First-principles data

Hf-Rh-In compound Hf3Rh2In3 in P-62m, no. 189, Ir-on-Rh substitution, 1 in 6; HSE06; density of states within about 0.4 eV of the Fermi level 0.344 states/eV per atom
CaCu4P2 in R-3m, Co substituting for Cu (6-fold site), 1 in 16; LDA; density of states within about 0.4 eV of the Fermi level 0.312 states/eV per atom
V-Mo compound VMo4 in R-3m, no. 166, Zr-on-vanadium substitution, 1 in 7; r2SCAN; density of states within about 0.4 eV of the Fermi level 0.525 states/eV per atom
La2SeSTe4 in Pm; mBEEF; density of states within about 0.4 eV of the Fermi level 0.182 states/eV per atom
yttrium platinum arsenide YPtAs in P63/mmc, no. 194, La-on-Y substitution (site 1 of 2), 1 in 12; MS-B86bl; density of states within about 0.4 eV of the Fermi level 0.276 states/eV per atom
YPd5Si in P4/mmm, neutral Si vacancy, 28-atom cell; r2SCAN; density of states within about 0.4 eV of the Fermi level 0.365 states/eV per atom
titanium iron aluminum silicide Ti3FeAl3Si2 in P31m, no. 157, Ga-on-Si substitution, 1 in 6; PBEsol; density of states within about 0.4 eV of the Fermi level 0.727 states/eV per atom
vanadium hafnium tantalum carbide VHfTaC3 in P3m1, no. 156, neutral Ta on the vanadium site (site 2 of 2), 48-atom cell; r2SCAN; density of states within about 0.4 eV of the Fermi level 0.324 states/eV per atom
orthorhombic MnAl6, Au-on-Al substitution (site 1 of 3), 1 in 24; rMS-RPBEl; density of states within about 0.4 eV of the Fermi level 0.396 states/eV per atom
Mg-La-Cu compound Mg4LaCu in P-62m, no. 189, Ag-on-Mg substitution (next to 2 Cu, 2 La and 8 Mg), 1 in 24; r2SCAN; density of states within about 0.4 eV of the Fermi level 0.617 states/eV per atom
Nb3MoS7Se in R3m, no. 160, neutral vacant Nb site (site 3 of 3), 36-atom cell; r2SCAN+SOC; density of states within about 0.4 eV of the Fermi level 0.457 states/eV per atom
Ag-Al compound AgAl in Fmm2, no. 42, Cu-on-Ag substitution (site 2 of 4), 1 in 12; r2SCAN; density of states within about 0.4 eV of the Fermi level 0.342 states/eV per atom
Zr-Ti-Fe compound ZrTiFe2 in P4/mmm, no. 123; r2SCAN (remark: doubtful: the average over energy may be far from the value at the Fermi level itself, and can even change the other way); density of states within about 0.4 eV of the Fermi level 0.470 states/eV per atom
Ba-Pt-Zn compound BaPtZn3 in I4mm, no. 107; PBEsol; density of states within about 0.4 eV of the Fermi level 0.481 states/eV per atom
aluminum in P31m, no. 157, In on a lattice site (site 1 of 4), 1 in 54; HSE12s+SOC (remark: doubtful); density of states within about 0.4 eV of the Fermi level 0.408 states/eV per atom
WSnS3Se in Imm2; mBEEF; density of states within about 0.4 eV of the Fermi level 0.317 states/eV per atom
Rh5Ge2Si in Pbam, no. 55; LDA; density of states within about 0.4 eV of the Fermi level 0.517 states/eV per atom
calcium copper silicide CaCu11Si in P-1, no. 2, neutral Si on the Cu site (next to 8 Cu and 2 Si), 26-atom cell; HSE06; density of states within about 0.4 eV of the Fermi level 0.248 states/eV per atom
Sr-Ni-Zn compound SrNi2Zn3 in P6/mmm, no. 191; LDA; density of states within about 0.4 eV of the Fermi level 0.508 states/eV per atom
hafnium titanium gallium carbide HfTiGaC in P-3m1, no. 164; r2SCAN; density of states within about 0.4 eV of the Fermi level 0.336 states/eV per atom
calcium nickel phosphide Ca2Ni12P7 in P-6, no. 174, Mg-on-Ca substitution (15-fold site), 1 in 4; HSE06; density of states within about 0.4 eV of the Fermi level 0.384 states/eV per atom
titanium indium bismuth nitride Ti4InBiN2 in P-6m2, no. 187, P-on-N substitution, 1 in 8; r2SCAN; density of states within about 0.4 eV of the Fermi level 0.635 states/eV per atom
Fe-Co compound FeCo5 in P-62m, no. 189, Mn-on-Fe substitution, 1 in 6; PBEsol (remark: doubtful); density of states within about 0.4 eV of the Fermi level 1.218 states/eV per atom; spin polarisation near the Fermi level -25.95 %; net spin moment of the cell 53.94 μB; largest spin moment on one atom 2.461 μB
A15 niobium-germanium in Pm-3n, no. 223, vanadium-on-Nb substitution, 1 in 24; r2SCAN; density of states within about 0.4 eV of the Fermi level 1.047 states/eV per atom
Ta-Cr compound Ta2Cr in I4/mmm, no. 139, Sb-on-Cr substitution, 1 in 9; OFR2; density of states within about 0.4 eV of the Fermi level 0.894 states/eV per atom
Ru-Al compound Ru2Al3 in I4/mmm, no. 139; MS2; density of states within about 0.4 eV of the Fermi level 0.298 states/eV per atom
magnesium iron germanide MgFe6Ge6 in P6/mmm, no. 191, neutral Fe on the Ge site (site 2 of 3), 39-atom cell; HSE06; density of states within about 0.4 eV of the Fermi level 0.329 states/eV per atom; spin polarisation near the Fermi level -27.84 %; net spin moment of the cell 50.48 μB; largest spin moment on one atom 3.356 μB
Ca-Au-Ag-Al compound Ca2Au4AgAl3 in P-4m2, no. 115, neutral O interstitial, 30-atom cell; PBEsol; density of states within about 0.4 eV of the Fermi level 0.398 states/eV per atom
molybdenum platinum germanide MoPt2Ge3 in Pmc21, no. 26; HSE12; density of states within about 0.4 eV of the Fermi level 0.162 states/eV per atom
Zr-Ti-Co-Ni compound ZrTiCo2Ni12 in I4/mmm, no. 139; r2SCAN; density of states within about 0.4 eV of the Fermi level 0.824 states/eV per atom; spin polarisation near the Fermi level -67.96 %; shear modulus (Hill average) 84.56 GPa; Young's modulus (Hill average) 222.6 GPa; highest zone-centre vibration of the computed cell 277.5 cm⁻¹; largest spin moment on one atom 2.183 μB
Pt-Pd-In compound Pt12PdIn3 in P4/mmm, no. 123, neutral Pd on the In site (site 2 of 2), 32-atom cell; r2SCAN+SOC; density of states within about 0.4 eV of the Fermi level 0.866 states/eV per atom
Mo4InGeC2 in P-6m2, no. 187, Cl-on-C substitution, 1 in 8; HSE06; density of states within about 0.4 eV of the Fermi level 0.394 states/eV per atom